DFT results

| formula | system | method | remark | result |
|---|---|---|---|---|
| hydroxylated (0001) slab of hexagonal La2O3 (OH coverage: 10.0 nm⁻²) | surface O atom (bonded to 2 La, and to W of the adsorbate; 0.2 Å above the adsorbate-free surface's top heavy atom) beside the adsorbed product of the step O-H* + WF6 → O-WF5* + HF, adsorbate coverage of 0.83 per nm² | r2SCAN ΔSCF on r2SCAN+rVV10 geometries | its lab check passed, but had no case like this; one of several forms of this termination; the surface is metastable, as it has a lower form; the substrate's O line converged slowly; the product may have lower forms; a little less sure, as it converged slowly | binding energy offset of the oxygen 1s photoemission peak from the substrate's own peak 1.83 eV; screening component of the substrate-referenced oxygen 1s binding-energy shift 0.43 eV |
| amorphous oxide with a metal composition of In:Ga:Zn = 2:3:1 | O atom (of those within 4 Å) whose 1s level changes most at an O vacancy (charge 0) | HSE06 ΔSCF on r2SCAN geometries | not checked against measurements; a learned potential made the glass; some sites may ionize in a larger cell; some sites include a lasting rearrangement of the glass | O 1s BE shift vs. the defect-free film's O mean (average of 32 sites) -0.16 eV; lowest of 32 site-resolved oxygen 1s binding-energy shifts, with the oxygen mean in the defect-free film taken as zero -1.08 eV; O 1s core-level shift (CLS) from the mean O 1s BE of the defect-free film, maximum across 32 sites 1.30 eV; 1σ spread of the O 1s core-level binding-energy shift over 32 sites 0.56 eV; average O 1s binding energy of the 6 sites bonded to 2 In and 1 Ga minus the average for O in the defect-free film -0.56 eV; average O 1s binding energy shift of the 3 O atoms coordinated by 2 In, 1 Ga and 1 Zn, with respect to the O average in the defect-free film 0.06 eV |